At the r2SCAN+SOC level, CdYCsBr6 (P312, no. 149) (remark: doubtful) shows a hole mass (harmonic mean over directions) of 2.149 m_e.

At the mBEEF level, Be2Cd2S3Se (Amm2, no. 38) shows a hole mass (harmonic mean over directions) of 0.503 m_e.

At the r²SCAN level, NbTlBa2O6 (I4/m, no. 87) (remark: doubtful) shows a hole mass (harmonic mean over directions) of 0.753 m_e.

At the LDA level, BiLi2SbS4 (P2/m, no. 10) shows a hole mass (harmonic mean over directions) of 0.940 m_e.

According to TASK, Be2LiNaP2 (P-3m1, no. 164) has a hole mass (harmonic mean over directions) of 0.429 m_e.

At the GAM level, NaLuP2O6 (R3) shows a hole mass (harmonic mean over directions) of 3.716 m_e.

At the LDA level, Li2RbCsS2 (P4mm, no. 99) shows a hole mass (harmonic mean over directions) of 1.030 m_e.

At the LDA level, PbOsNbLi (F-43m, no. 216) shows a hole mass (harmonic mean over directions) of 0.474 m_e, a shear modulus (Hill average) of 60.29 GPa, a Young's modulus (Hill average) of 162.3 GPa, an elastic constant C11 of 231.4 GPa and an elastic constant C12 of 148.4 GPa.

According to PBEsol+D3(BJ), ZnCd3S2Te2 (Pmm2, no. 25) has a hole mass (harmonic mean over directions) of 0.150 m_e.

According to r²SCAN, Al5InP4As2 (P3m1, no. 156) has a hole mass (harmonic mean over directions) of 0.322 m_e.

At the optB88-vdW level, CaBa2H6 (Fm-3m, no. 225) shows a hole mass (harmonic mean over directions) of 2.170 m_e, a shear modulus (Hill average) of 19.70 GPa, a Young's modulus (Hill average) of 47.86 GPa, an elastic constant C11 of 64.57 GPa and an elastic constant C12 of 9.64 GPa.

According to AM05, BaSiCl4F2 (I4/mmm, no. 139) (remark: doubtful) has a hole mass (harmonic mean over directions) of 2.901 m_e.

According to r²SCAN, Pd2Rb3CsTe4 (C2, no. 5) has a hole mass (harmonic mean over directions) of 0.631 m_e, a highest zone-centre vibration of the computed cell of 190.3 cm⁻¹ and an energy of mixing from Cs2PdTe2 and Rb2PdTe2 in the Immm structure of 3.623 meV/atom.

According to HSE, VMg2O4 (C2/m, no. 12) (remark: doubtful) has a hole mass (harmonic mean over directions) of 2.555 m_e.

According to mBJ, CdMgK2As2 (P-4m2, no. 115) (remark: doubtful) has a hole mass (harmonic mean over directions) of 0.658 m_e.

According to r²SCAN, MgSc2O4 (R3m, no. 160) has a hole mass (harmonic mean over directions) of 1.059 m_e.